amorphous oxide of In and Ga in the atomic ratio 1:5, Ga atom (bonded to 4 O; 2.68 Å from the defect) at interstitial H (charge -1; as a hydroxyl; nearest metals Ga at 2.4 Å, Ga at 2.6 Å, Ga at 2.7 Å, Ga at 2.7 Å and Ga at 2.8 Å) / r2SCAN (remark: not checked against measurements; a learned potential made the glass; metals trap two of the electrons, and in HSE06 such forms are almost never as stable as charge +1; without the cell's charged background, about 0.2 eV higher per unit of positive charge; with the core hole its sign may differ) / initial-state Ga 1s binding-energy shift (relative to its element's mean in the defect-free film): 0.06 eV / initial-state Ga 1s binding-energy shift (relative to the same atom without the defect): -0.41 eV
amorphous In-Ga oxide (In:Ga = 1:2), Ga atom (bonded to 4 O; 1.79 Å from the defect) at an O vacancy (charge +2; the missing O was bonded to 1 In and 3 Ga; nearest metals Ga at 1.8 Å, Ga at 2.3 Å, In at 2.8 Å, Ga at 3.2 Å and Ga at 3.5 Å) / r2SCAN (remark: not checked against measurements; a learned potential made the glass; without the cell's charged background, about 0.2 eV higher per unit of positive charge; with the core hole its sign may differ) / initial-state Ga 1s binding-energy shift (relative to its element's mean in the defect-free film): 0.32 eV / initial-state Ga 1s binding-energy shift (relative to the same atom without the defect): -0.03 eV
amorphous Ga-Zn oxide (Ga:Zn = 2:1), Ga atom (bonded to 4 O; 3.30 Å from the defect) at an O vacancy (charge +2; the missing O was bonded to 2 Ga and 1 Zn; nearest metals Zn at 1.7 Å, Ga at 2.2 Å, Ga at 2.6 Å, Ga at 3.1 Å and Zn at 3.1 Å) / r2SCAN (remark: not checked against measurements; a learned potential made the glass; includes a lasting rearrangement of the glass; without the cell's charged background, about 0.2 eV higher per unit of positive charge; with the core hole its sign may differ) / initial-state Ga 1s binding-energy shift (relative to its element's mean in the defect-free film): -0.11 eV / initial-state Ga 1s binding-energy shift (relative to the same atom without the defect): 0.20 eV
a-InGaZnO (In:Ga:Zn = 2:3:1), Ga atom (bonded to 5 O; 2.35 Å from the defect) at interstitial H (charge -1; as a hydroxyl; nearest metals Ga at 2.3 Å, In at 2.7 Å, In at 2.8 Å, In at 3.1 Å and Ga at 3.2 Å) / r2SCAN (remark: not checked against measurements; a learned potential made the glass; it may ionize in a larger cell; metals trap two of the electrons, and in HSE06 such forms are almost never as stable as charge +1; without the cell's charged background, about 0.2 eV higher per unit of positive charge; with the core hole its sign may differ) / initial-state Ga 1s binding-energy shift (relative to its element's mean in the defect-free film): 0.58 eV / initial-state Ga 1s binding-energy shift (relative to the same atom without the defect): 0.36 eV
a-InGaZnO (In:Ga:Zn = 3:1:1), Ga atom (bonded to 5 O; to 4 O without the defect; 3.27 Å from the defect) at an O vacancy with one H 3.9 Å away (charge -1; as H on metal; the missing O was bonded to 2 In and 1 Zn; the metals nearest to the vacant site are Ga at 1.1 Å, Zn at 1.8 Å, Zn at 2.0 Å, In at 3.3 Å and Zn at 3.4 Å) / r2SCAN (remark: not checked against measurements; a learned potential made the glass; it may ionize in a larger cell; metals trap two of the electrons, and in HSE06 such forms are almost never as stable as charge +1; without the cell's charged background, about 0.2 eV higher per unit of positive charge; with the core hole its sign may differ) / initial-state Ga 1s binding-energy shift (relative to its element's mean in the defect-free film): 0.39 eV / initial-state Ga 1s binding-energy shift (relative to the same atom without the defect): 0.00 eV
amorphous oxide of Ga and Zn in the atomic ratio 1:1, Ga atom (bonded to 4 O; to 5 O without the defect; 3.58 Å from the defect) at an O vacancy holding one H (charge +1; as H on metal; the missing O was bonded to 1 Ga and 3 Zn; nearest metals Zn at 1.7 Å, Zn at 2.0 Å, Ga at 2.1 Å, Zn at 2.9 Å and Ga at 3.4 Å) / r2SCAN (remark: not checked against measurements; a learned potential made the glass; without the cell's charged background, about 0.2 eV higher per unit of positive charge; with the core hole its sign may differ) / initial-state Ga 1s binding-energy shift (relative to its element's mean in the defect-free film): 0.23 eV / initial-state Ga 1s binding-energy shift (relative to the same atom without the defect): 0.14 eV
a-InGaZnO (In:Ga:Zn = 3:2:1), Ga atom (bonded to 5 O; 3.38 Å from the defect) at an O vacancy (charge +2; the missing O was bonded to 3 In and 1 Zn; nearest metals In at 2.3 Å, In at 2.3 Å, Zn at 2.5 Å, In at 2.5 Å and Ga at 3.4 Å) / r2SCAN (remark: not checked against measurements; a learned potential made the glass; includes a lasting rearrangement of the glass; without the cell's charged background, about 0.2 eV higher per unit of positive charge; with the core hole its sign may differ) / initial-state Ga 1s binding-energy shift (relative to its element's mean in the defect-free film): 0.10 eV / initial-state Ga 1s binding-energy shift (relative to the same atom without the defect): -0.03 eV
amorphous oxide of In and Ga in the atomic ratio 1:1, Ga atom (bonded to 4 O; 3.71 Å from the defect) at an O vacancy (charge 0; the missing O was bonded to 2 In and 1 Ga; nearest metals Ga at 1.6 Å, In at 2.0 Å, In at 2.3 Å, In at 3.6 Å and In at 3.7 Å) / r2SCAN (remark: not checked against measurements; a learned potential made the glass; with the core hole its sign may differ) / initial-state Ga 1s binding-energy shift (relative to its element's mean in the defect-free film): -0.07 eV / initial-state Ga 1s binding-energy shift (relative to the same atom without the defect): 0.00 eV
am-Ga<sub>2</sub>O<sub>3</sub>, Ga atom (bonded to 4 O; 3.22 Å from the defect) at interstitial H (charge -1; as H on metal; nearest metals Ga at 1.6 Å, Ga at 2.3 Å, Ga at 3.0 Å, Ga at 3.1 Å and Ga at 3.2 Å) / r2SCAN (remark: not checked against measurements; a learned potential made the glass; usually not the lowest form at this charge; without the cell's charged background, about 0.2 eV higher per unit of positive charge; with the core hole its sign may differ) / initial-state Ga 1s binding-energy shift (relative to its element's mean in the defect-free film): -0.18 eV / initial-state Ga 1s binding-energy shift (relative to the same atom without the defect): -0.08 eV
a-InGaZnO (In:Ga:Zn = 1:4:1), Ga atom (bonded to 4 O; 2.37 Å from the defect) at interstitial H (charge -1; as a hydroxyl; nearest metals Ga at 2.4 Å, Ga at 2.5 Å, Ga at 2.6 Å, Ga at 3.0 Å and In at 3.1 Å) / r2SCAN (remark: not checked against measurements; a learned potential made the glass; metals trap two of the electrons, and in HSE06 such forms are almost never as stable as charge +1; without the cell's charged background, about 0.2 eV higher per unit of positive charge; with the core hole its sign may differ) / initial-state Ga 1s binding-energy shift (relative to its element's mean in the defect-free film): 0.04 eV / initial-state Ga 1s binding-energy shift (relative to the same atom without the defect): -0.04 eV
amorphous oxide of Ga and Zn in the atomic ratio 5:1, Ga atom (bonded to 4 O; 2.25 Å from the defect) at an O vacancy (charge +2; the missing O was bonded to 3 Ga; nearest metals Ga at 2.3 Å, Ga at 2.3 Å, Ga at 2.9 Å, Ga at 3.0 Å and Zn at 3.3 Å) / r2SCAN (remark: not checked against measurements; a learned potential made the glass; includes a lasting rearrangement of the glass; without the cell's charged background, about 0.2 eV higher per unit of positive charge; with the core hole its sign may differ) / initial-state Ga 1s binding-energy shift (relative to its element's mean in the defect-free film): 0.60 eV / initial-state Ga 1s binding-energy shift (relative to the same atom without the defect): 0.56 eV
amorphous In-Ga-Zn oxide (In:Ga:Zn = 4:1:1), Ga atom (bonded to 4 O; 3.26 Å from the defect) at an O vacancy (charge 0; the missing O was bonded to 2 In, 1 Ga and 1 Zn; nearest metals Zn at 1.7 Å, Ga at 1.7 Å, In at 2.4 Å, In at 2.4 Å and Ga at 3.3 Å) / r2SCAN (remark: not checked against measurements; a learned potential made the glass; with the core hole its sign may differ) / initial-state Ga 1s binding-energy shift (relative to its element's mean in the defect-free film): 0.12 eV / initial-state Ga 1s binding-energy shift (relative to the same atom without the defect): 0.10 eV